{"compound": "Ti₆TaAl₅", "space_group": "P2/m", "method": "MACE-MPA-0 (machine-learned potential)", "VRH shear modulus G [GPa]": 54.70, "Hill-averaged Young's modulus [GPa]": 143.5, "Poisson's ratio (Voigt–Reuss–Hill average)": 0.311, "longitudinal wave velocity of the polycrystalline aggregate [km s⁻¹]": 6.289, "transverse sound velocity v_t of the polycrystalline aggregate [km s⁻¹]": 3.291, "θ_D from the mean sound velocity [K]": 430.3}
{"compound": "K4Na2SbBi", "space_group": "P-6m2", "method": "DFT-HSE06", "formation energy [eV per atom]": -0.5}
{"compound": "CaCu₂Al", "space_group": "R3̄m", "system": "on the lattice of BaCu2Al", "method": "DFT-r2SCAN", "compression modulus [GPa]": 28}
{"compound": "CO₂ (carbon dioxide)", "space_group": "P4₂/mnm", "method": "HSE06+D3", "remark": "doubtful", "directional harmonic mean hole mass ⟨1/m_h*⟩⁻¹ [mₑ]": 3.521}
{"compound": "Pb₂ZrSnO₆", "space_group": "Pmm2", "system": "+2% biaxial strain in the (001) plane, other dimensions held", "method": "WC", "remark": "doubtful", "directional harmonic mean hole mass ⟨1/m_h*⟩⁻¹ [mₑ]": 1.750}
{"compound": "Fr4K2ICl5", "space_group": "P-3m1", "system": "at 6 GPa", "method": "DFT-HSE06", "computed minimum direct band gap [eV]": 4.282, "directional harmonic mean hole mass ⟨1/m_h*⟩⁻¹ [mₑ]": 1.109}
{"compound": "Ni₃Cd", "space_group": "I4/mmm", "system": "spins alternating (100) planes", "method": "BEEF-vdW", "remark": "doubtful: it includes the strain energy of another functional's geometry", "relative energy E_rel (FM-initialized state taken as zero) [meV per Ni atom]": 4.12}
{"compound": "RuFe₃Zn₄", "space_group": "P4/mmm", "system": "on the lattice of RuFe3Al4", "method": "DFT-PBEsol", "computed band-gap energy [eV]": 0.0}
{"compound": "TaCo₄Ge₆", "space_group": "I4̄2m", "method": "DFT-HSE06", "remark": "doubtful: the average over energy may be far from the value at the Fermi level itself, and can even change the other way", "mean density of states in a window of roughly ±0.4 eV centred on E_F [states/eV per atom]": 0.346}
{"compound": "ordered Ge₀.₂₅Sn₀.₇₅S₁.₅Te₀.₅", "space_group": "P3m1", "method": "r2SCAN-L", "mean density of states in a window of roughly ±0.4 eV centred on E_F [states/eV per atom]": 0.255}
{"compound": "Pb3Cd2S5", "space_group": "C2/m", "method": "DFT-HSE06", "volume per atom [Å3/atom]": 24}
{"compound": "Pd2AuAgSn4", "space_group": "P-3m1", "method": "DFT-r2SCAN", "computed band-gap energy [eV]": 0.0}
{"compound": "Hf5C4O", "space_group": "R-3m", "method": "DFT-PBEsol", "remark": "without LO-TO splitting", "highest-frequency Γ mode without LO–TO splitting [cm^-1]": 667}
{"compound": "LaPtGaN", "space_group": "P4/nmm", "system": "+2.4% uniaxial strain along [100], other dimensions held", "method": "DFT-r2SCAN", "mean density of states in a window of roughly ±0.2 eV centred on E_F [states/eV per atom]": 0.314, "strain-induced change in total energy [meV per atom]": 5.134, "uniaxial tensile stress (negative in compression) [GPa]": 3.949}
{"compound": "K₃LuH₂F₄", "space_group": "C2/m", "method": "PET-MAD-S 1.6 (machine-learned potential)", "softest optical mode frequency at q = 0 (negative if unstable) [cm^-1]": 77.49}
{"compound": "fcc tungsten", "method": "DFT-PBEsol", "mean density of states in a window of roughly ±0.2 eV centred on E_F [states/eV per atom]": 1.265, "mean Fermi velocity ⟨v_F⟩ [10⁵ m/s]": 4.851}
{"compound": "Ir₇Sn", "space_group": "Fm3̄m", "method": "DFT-PBEsol", "longitudinal wave velocity of the polycrystalline aggregate [km s⁻¹]": 5.295, "transverse sound velocity v_t of the polycrystalline aggregate [km s⁻¹]": 2.960, "θ_D from the mean sound velocity [K]": 400.9}
{"compound": "Ni₃PdPt₄Pb₄", "space_group": "I4mm", "system": "+1.5% biaxial strain in the (100) plane", "method": "DFT-r2SCAN", "strain along the (100) plane normal [%]": -2.384}
{"compound": "LaHfNbO₆", "space_group": "P312", "method": "HSE12s", "remark": "doubtful", "directional harmonic mean hole mass ⟨1/m_h*⟩⁻¹ [mₑ]": 1.929}
{"compound": "Sc₅Co", "space_group": "C2/m", "system": "+1% biaxial strain in the (001) plane", "method": "DFT-r2SCAN", "mean density of states in a window of roughly ±0.2 eV centred on E_F [states/eV per atom]": 1.202, "strain-induced change in total energy [meV per atom]": 1.561, "⟨σ_∥⟩ (tension positive) [GPa]": 1.290}
{"compound": "Sn2GeSeTe2", "space_group": "P3m1", "system": "-1% biaxial strain in the (0001) plane", "method": "PET-MAD-S 1.6 (machine-learned potential)", "strain-induced change in total energy [meV per atom]": 0.971, "⟨σ_∥⟩ (tension positive) [GPa]": -0.518}
{"compound": "Fe₄MnCoPt₄Ni₂", "space_group": "P4mm", "method": "DFT-HSE06", "remark": "doubtful: the cell isn't fully relaxed", "computed band-gap energy [eV]": 0.0}
{"compound": "Al₇PSb₆", "space_group": "I4̄m2", "system": "+0.5% uniaxial strain along [100]", "method": "DFT-HSE06", "computed minimum direct band gap [eV]": 1.420, "strain-induced change in total energy [meV per atom]": 0.189, "uniaxial tensile stress (negative in compression) [GPa]": 0.454}
{"compound": "Mg2ScN", "space_group": "R-3m", "method": "DFT-HSE06", "softest optical mode frequency at q = 0 (negative if unstable) [cm^-1]": 53.36}